## copper cobaltite (CuCo2O4) in R3m, uniaxially strained by +2% along [0001]
PBEsol results
average volume per atom: 9.3 Å³ per atom

## Ti3AlC in Pm-3m
SevenNet-l3i5 (machine-learned potential) results
average volume per atom: 14.6 Å³ per atom

## YPtGa in P-62m
LDA results
average volume per atom: 18.6 Å³ per atom

## InB3N4 in P-6m2
LDA results
average volume per atom: 11.5 Å³ per atom